KVHBP2O9 [P-1] by r²SCAN+U → N_v at room temperature 3.4e+20 per cm³, energy separation to the next valence band of the same spin 0.06 eV, ΔE to VB top of opposite spin 1.79 eV
lithium strontium manganese chloride (Li₂SrMnCl₆) [R3] by r²SCAN+U → N_v at room temperature 7.3e+20 per cm³, energy separation to the next valence band of the same spin 0.00 eV, ΔE to VB top of opposite spin 0.73 eV